Calculated properties

Calculations on the gas-phase dissociative electron attachment e⁻ + SiF2(OMe) → SiF2⁻ + OCH3 with PBE0-D3(BJ)//ωB97X-D3(BJ) (remark: not checked against measurements) yield a reaction threshold energy from thermochemistry at 0 K of 2.38 eV. Calculations on the fragmentation of an isolated Te(CF₃)₂ molecule into Te(CF₃)⁻ and CF₃ upon electron attachment with B2GP-PLYP-D3(BJ)//ωB97X-D3(BJ) (remark: not checked against measurements) yield a reaction threshold energy from thermochemistry at 0 K of -0.50 eV. Calculations on the gas-phase dissociative ionization e⁻ + CoBr(CO) → CoBr⁺ + CO + 2 e⁻ with r²SCAN-D4//ωB97X-D3(BJ) (remark: not checked against measurements; an electronic state is unsure) yield a reaction threshold energy from thermochemistry at 0 K of 10.75 eV. With PBE0-D3(BJ)//ωB97X-D3(BJ), we obtain for the gas-phase dissociative electron attachment e⁻ + SiMe3(SH) → SiMe3 + SH⁻ (remark: not checked against measurements) a reaction threshold energy from thermochemistry at 0 K of 1.75 eV. Calculations on the gas-phase dissociative ionization e⁻ + Ru(EtCp)Me(CO) → Ru(EtCp)Me + CO⁺ + 2 e⁻ with PBE0-D3(BJ)//ωB97X-D3(BJ) (remark: not checked against measurements) yield a reaction threshold energy from thermochemistry at 0 K of 16.07 eV. Calculations on the gas-phase dissociative electron attachment e⁻ + Ta(NtBu)(NMe2)3 → Ta(NMe2)3⁻ + NtBu with r²SCAN-D4//ωB97X-D3(BJ) (remark: not checked against measurements) yield a reaction threshold energy from thermochemistry at 0 K of 6.11 eV. Calculations on the gas-phase ion-pair formation e⁻ + Ta(NMe2) → Ta⁺ + NMe2⁻ + e⁻ with PBE0-D3(BJ)//ωB97X-D3(BJ) (remark: not checked against measurements; an atom's spin-orbit lowering may be too small) yield a reaction threshold energy from thermochemistry at 0 K of 10.57 eV. With B2GP-PLYP-D3(BJ)//ωB97X-D3(BJ), we obtain for the process MoH₂Cl₄(g) + e⁻ → MoH₂Cl₃⁺(g, rearranged) + Cl(g) + 2e⁻ (remark: not checked against measurements; the neutral has a lower form) a reaction threshold energy from thermochemistry at 0 K of 10.42 eV. Calculations on the gas-phase dissociative electron attachment e⁻ + SnMe2I → SnMe2⁻ + I with r²SCAN-D4//ωB97X-D3(BJ) (remark: not checked against measurements) yield a reaction threshold energy from thermochemistry at 0 K of 1.14 eV. Calculations on the gas-phase dissociative ionization e⁻ + GaMeBr2 → GaBr2⁺ + CH3 + 2 e⁻ with ωB97M-V//ωB97X-D3(BJ) (remark: not checked against measurements) yield a reaction threshold energy from thermochemistry at 0 K of 10.93 eV. Calculations on the gas-phase dissociative ionization e⁻ + In(OMe)2 → In(OMe)⁺ + OCH3 + 2 e⁻ with ωB97M-V//ωB97X-D3(BJ) (remark: not checked against measurements) yield a reaction threshold energy from thermochemistry at 0 K of 9.31 eV. Calculations on the gas-phase dissociative ionization e⁻ + HfCl3(NMe2) → HfCl2(NMe2)⁺ + Cl + 2 e⁻ with ωB97M-V//ωB97X-D3(BJ) (remark: not checked against measurements) yield a reaction threshold energy from thermochemistry at 0 K of 12.12 eV. With CCSD(T)//ωB97X-D3(BJ), we obtain for the gas-phase ion-pair formation e⁻ + C2H5I → C2H5⁺ + I⁻ + e⁻ (parent molecule: iodoethane) (remark: not checked against measurements) a reaction threshold energy from thermochemistry at 0 K of 7.46 eV. Calculations on the gas-phase ion-pair formation e⁻ + W(OH)4 → W(OH)3⁺ + OH⁻ + e⁻ with B2GP-PLYP-D3(BJ)//ωB97X-D3(BJ) (remark: not checked against measurements) yield a reaction threshold energy from thermochemistry at 0 K of 8.95 eV. With B2GP-PLYP-D3(BJ)//ωB97X-D3(BJ), we obtain for the gas-phase ion-pair formation e⁻ + nBuOH → nPr⁺ (rearranged) + CH2OH⁻ + e⁻ (parent molecule: 1-butanol) (remark: not checked against measurements) a reaction threshold energy from thermochemistry at 0 K of 11.03 eV. With r²SCAN-D4//ωB97X-D3(BJ), we obtain for the gas-phase dissociative ionization e⁻ + GeMeBr → GeBr + CH3⁺ + 2 e⁻ (remark: not checked against measurements) a reaction threshold energy from thermochemistry at 0 K of 12.63 eV.